* trigonal cesium potassium bromide (CsK₂Br₃) [No. 164]: r2SCAN lowest optical phonon frequency at Γ (imaginary shown as negative) 46.32 cm^-1, ⟨ε_∞⟩ 2.467, mean long-wavelength refractive index 1.571, double refraction (n_e − n_o) 0.007
* orthorhombic YHfZr₂ intermetallic [No. 65]: HSE06 D(E) averaged from about 0.2 eV below to about 0.2 eV above E_F 1.195 states/eV per atom, ⟨v_F⟩ 4.108 10⁵ m/s
* monoclinic barium lead sulfide (BaPbS₂) [No. 6], on the lattice of BaSnS2: HSE06 calculated minimum direct band gap 1.904 eV
* monoclinic ordered ScCuSTe₀.₅Se₀.₅ [No. 8]: HSE06 (remark: without LO-TO splitting) ω_max(Γ) 318 cm^-1